Simulation summary

Task: estimate the r2SCAN result for the (0 0 1) face of VAgSrO4 (No. 11) (top layer O, then Ag and V, from the bulk band edges).
Answer: electron affinity (EA) 3.8 eV

Task: estimate the r2SCAN+rVV10 result for the (11-20) surface of rhombohedral CsGeCl3 (R3m) (ending in Cl over CsGeCl, from the bulk band edges).
Answer: electron affinity (EA) 3.1 eV

Task: estimate the r2SCAN result for the (010) surface of SrNb2O6 (C2/m) (ending in SrNb2O6 over SrNb2O6, from the bulk band edges).
Answer: electron affinity (EA) 2.9 eV

Task: estimate the r2SCAN result for the (1 1 1) face of ZnCu2SiTe2Se2 (No. 42) (top layer half a layer of Zn, then Se, from the bulk band edges).
Answer: electron affinity (EA) 4.7 eV

Task: estimate the r2SCAN+rVV10 result for the (1 1 0) face of barium tritelluride (No. 113) (top layer half a layer of Ba, then Te, from the bulk band edges).
Answer: electron affinity (EA) 2.3 eV

Task: estimate the r2SCAN+rVV10 result for the (201) surface of C6H6Cl2FeN2S2 (C2/c) (ending in H over H, C, C (out of CCl), Cl (out of CCl), H, S, N and FeC2, from the bulk band edges).
Answer: electron affinity (EA) 2.6 eV

Q: What does HSE06 give for the (0 0 1) face of Bi3PS3 (No. 11) (top layer Bi, then 2 S, from the bulk band edges)?
A: The electron affinity (EA) is 4.3 eV.

Q: What does r2SCAN give for the (0 1 0) face of BCBF (No. 8) (top layer O, then CaF, from the bulk band edges)?
A: The electron affinity (EA) is 1.3 eV.

Q: What does r2SCAN give for the (1 0 0) face of VAgOF4 (No. 14) (top layer F, then AgO, from the bulk band edges)?
A: The electron affinity (EA) is 5.2 eV.

Q: What does HSE06 give for the (0 1 0) face of La4O4Se2S (No. 38) (top layer 2 Se (out of La4O4Se2S), then La4O4Se2 (out of La4O4Se2S) and La4O4Se2S, from the bulk band edges)?
A: The electron affinity (EA) is 3.6 eV.

Q: What does r2SCAN give for the (1 0 1) face of anti-K2NiF4-type Ca4As2O (top layer CaO, then Ca, from the bulk band edges)?
A: The electron affinity (EA) is 1.0 eV.

Q: What does r2SCAN give for the (010) surface of CaNb2O4 (Pbcm) (ending in Ca over 4 O, from the bulk band edges)?
A: The electron affinity (EA) is 0.4 eV.

Task: estimate the r2SCAN+U result for the (21-34) surface of TiTa3O6 (R-3) (ending in TiO2 (out of TiTa3O6) over TaO2 (out of TiTa3O6), TiTa2O4 (out of TiTa3O6), Ta3O4 (out of TiTa3O6) and TiTa3O6, from the bulk band edges).
Answer: electron affinity (EA) 3.1 eV

Task: estimate the HSE06 result for the (1 0 0) face of Sr6GeO8 (No. 225) (top layer O, then Sr4O2, from the bulk band edges).
Answer: electron affinity (EA) 1.2 eV

Task: estimate the r2SCAN result for the (100) surface of Zn2Si2SbAs3 (C2) (ending in half a plane of SbAs over ZnSi, from the bulk band edges).
Answer: electron affinity (EA) 4.2 eV

Q: What does r2SCAN+rVV10 give for the (001) surface of NH4NaSO4·2H2O (P212121) (ending in Na over O, from the bulk band edges)?
A: The electron affinity (EA) is 1.0 eV.

Task: estimate the r2SCAN result for the (1 0 0) face of β-Al2Ca3N4 (top layer half a layer of Ca, then CaN, from the bulk band edges).
Answer: electron affinity (EA) -0.8 eV

Q: What does HSE06 give for the (0 1 0) face of vanadium oxydifluoride (No. 1) (top layer F, then F and V2OF, from the bulk band edges)?
A: The electron affinity (EA) is 5.5 eV.

Task: estimate the r2SCAN result for the (001) surface of Hg2CdZnS4 (I-42m) (ending in half a plane of Hg over 2 S, from the bulk band edges).
Answer: electron affinity (EA) 5.0 eV

Task: estimate the HSE06 result for the (0 0 1) face of Fe3MnO5 (No. 63) (top layer MnO, then O, from the bulk band edges).
Answer: electron affinity (EA) 3.4 eV

Q: What does HSE06 give for the (0 0 1) face of barium dititanate (No. 12) (top layer half a layer of Ba, then O, from the bulk band edges)?
A: The electron affinity (EA) is 1.8 eV.

Task: estimate the r2SCAN result for the (1 1 0) face of barium molybdate (No. 141) (top layer 2 O, then BaMo, from the bulk band edges).
Answer: electron affinity (EA) 3.4 eV

Task: estimate the HSE06 result for the (1 1 -3) face of IrZnLa2O6 (No. 14) (top layer O, then 3 O, from the bulk band edges).
Answer: electron affinity (EA) 3.8 eV

Q: What does HSE06 give for the (0 1 0) face of CaBa3Sb2O9 (No. 15) (top layer Ba2O2 (out of Ba2Sb2O2), then 2 O, 2 Sb (out of Ba2Sb2O2) and 4 O, from the bulk band edges)?
A: The electron affinity (EA) is 0.4 eV.